crystal  symmetry  case  theory  result
Ag3Ba2NiSi2  P3m1, no. 156  at 4 GPa  DFT-r2SCAN  lattice constant a 4.328 Å; lattice constant c 11.06 Å; density 6.601 g/cm³; mean distance to the nearest neighbour 2.688 Å; shortest distance from Ag to its first shell of neighbours 2.561 Å; longest distance from Ag to its first shell of neighbours 2.759 Å
CrCu2Se4Si  I-42m, no. 121  -  DFT-r2SCAN  lattice constant a 5.735 Å; lattice constant c 10.46 Å; density 5.047 g/cm³; mean distance to the nearest neighbour 2.353 Å